{"formula": "Ti2Ge3O10", "sg": "P1", "xc": "r2SCAN meta-GGA", "cohesive energy [eV/atom]": 5.68}
{"formula": "TcO(SO4)·H2O", "sg": "P-1", "xc": "r2SCAN meta-GGA", "cohesive energy [eV/atom]": 4.42}
{"formula": "B6Re2W", "sg": "Cmcm, #63", "xc": "r2SCAN meta-GGA", "cohesive energy [eV/atom]": 7.10, "density of states at the Fermi level [per eV per atom]": 0.28}
{"formula": "Al4C4Si", "sg": "P63mc, #186", "xc": "r2SCAN meta-GGA", "cohesive energy [eV/atom]": 5.69}